Relaxed structures from a DFT study of Cu substituting for Al at the coincidence interface of Al-terminated θ-CuAl2(001) with TiN(001)

They can include metastable forms and reference structures, such as a clean host or a free molecule. Learned potentials proposed many of the starting structures, and made any amorphous part.

A slab (Al47Cu25N32Ti32), relaxed in r2SCAN with the first 28 atoms held:
136
Lattice="6.0007 6.0007 0 -6.0007 6.0007 0 0 0 34.26" pbc="T T F"
N 0.001 3.001 12.831
N -2.999 6.002 12.831
N 3.002 6.001 12.831
N 0.001 9.002 12.831
N 0.001 0.001 12.852
Ti 1.492 1.51 12.868
N -2.999 3.001 12.852
N 3.002 3.001 12.852
Ti -4.491 4.51 12.868
Ti -1.49 4.492 12.868
Ti 1.51 4.51 12.868
N 0.001 6.001 12.852
Ti -1.508 7.493 12.868
Ti 1.492 7.511 12.868
Ti 4.493 7.492 12.868
Ti -1.49 10.493 12.868
Cu 0.001 0.001 14.768
Cu -2.999 3.001 14.768
Cu 3.002 3.001 14.768
Cu 0.001 6.001 14.768
Al 0.996 2.006 15.966
Al -0.994 3.996 15.966
Al -3.994 5.006 15.966
Al 2.007 5.006 15.966
Al -2.004 6.997 15.966
Al 3.997 6.996 15.966
Al 0.996 8.007 15.966
Al -0.994 9.997 15.966
Cu 0.962 4.526 4.645
N -1.501 1.504 6.49
N -1.529 4.501 6.54
N 1.57 4.496 6.528
N -4.5 7.495 6.506
N -1.501 7.499 6.49
N 1.501 7.51 6.509
N -1.493 10.502 6.503
N 1.497 10.502 6.498
Ti -0.036 2.965 6.589
Ti -0.041 6.04 6.582
Ti 3.025 6.017 6.647
Ti -2.977 8.985 6.649
Ti -5.988 5.992 6.655
Ti -3.016 5.991 6.659
Ti 0.013 9.014 6.653
Ti 2.986 9.013 6.66
N 0.001 0.002 8.642
N -3.002 3.002 8.646
N 0 3.002 8.61
N 3.002 3.001 8.642
Ti 1.48 4.504 8.633
N -3.002 6.002 8.634
N 0 6 8.621
N 3.002 6.002 8.63
N 0.001 9.001 8.631
Ti -1.494 1.511 8.665
Ti 1.49 1.524 8.662
Ti -4.5 4.501 8.672
Ti -1.471 4.502 8.657
Ti 4.493 4.501 8.667
Ti -1.491 7.49 8.664
Ti 1.49 7.479 8.661
Ti -0.002 2.996 10.749
Ti -3.004 6.001 10.744
Ti 3.007 6.004 10.744
Ti 0.002 9.007 10.743
N 1.499 1.502 10.803
Ti -3.004 3.003 10.753
N -4.498 4.503 10.806
N -1.499 4.5 10.803
N 1.505 4.503 10.793
Ti -5.997 5.997 10.751
Ti -0.003 6.007 10.762
N -1.501 7.5 10.802
N 1.5 7.503 10.803
N 4.499 7.5 10.802
Ti -2.994 8.998 10.753
N -1.498 10.5 10.804
Cu 0.001 0.001 17.173
Cu -3 3 17.176
Cu 3.002 3.002 17.173
Cu 0.002 6.001 17.176
Al -0.953 2.045 18.357
Al 0.954 3.954 18.358
Al -2.046 5.045 18.355
Al 3.961 5.04 18.357
Al -3.955 6.959 18.356
Al 2.044 6.96 18.36
Al -0.951 8.046 18.356
Al 0.953 9.956 18.355
Cu 0.002 0.001 19.566
Cu -2.999 3.003 19.568
Cu -0.001 6 19.568
Cu -2.999 9 19.567
Al 0.968 2.034 20.746
Al -0.956 3.958 20.748
Al -3.963 5.035 20.745
Al 2.036 5.036 20.744
Al -2.037 6.963 20.747
Al 3.964 6.964 20.741
Al -0.953 9.958 20.739
Al 0.963 8.037 20.759
Cu -2.995 3.002 21.955
Cu -5.999 5.998 21.952
Cu -0.003 5.997 21.957
Cu -2.996 9 21.954
Al -0.958 2.037 23.141
Al 0.966 3.961 23.145
Al 3.969 5.032 23.147
Al -2.036 5.036 23.166
Al -3.954 6.956 23.153
Al 2.044 6.956 23.154
Al -0.947 8.045 23.155
Al 0.956 9.947 23.151
Cu -2.988 8.998 24.35
Cu 0.003 11.989 24.346
Cu 0.017 5.997 24.361
Cu 3.005 8.987 24.357
Al 0.94 2.056 25.5
Al -0.957 3.956 25.532
Al -3.949 5.043 25.504
Al 2.077 5.038 25.49
Al 3.965 6.925 25.48
Al -2.041 6.951 25.507
Al 0.936 8.066 25.529
Al -1.012 10.011 25.619
Cu 0.013 0.03 26.788
Cu 2.965 2.984 26.792
Cu 0.02 6.023 26.831
Cu 2.977 8.992 26.822
Al 2.283 6.733 27.662
Al -0.943 2.071 27.773
Al 0.907 3.915 27.763
Al -2.067 5.073 27.782
Al -3.932 6.927 27.785
Al -0.942 8.103 27.762
Al 0.897 9.942 27.757
